Simulation summary

amorphous InGaZnO4, O atom (bonded to 2 In and 1 Ga; 2.21 Å from the defect) at an O vacancy holding two H (charge 0; as two H on metals; the missing O was bonded to 3 In and 1 Zn; nearest metals In at 1.8 Å, Zn at 2.0 Å, In at 2.2 Å, In at 2.6 Å and Ga at 3.5 Å)
functional: HSE06 on r2SCAN geometries
remark: such values missed their lab check; a learned potential made the glass; includes a lasting rearrangement of the glass
¹⁷O C_Q: 6.79 MHz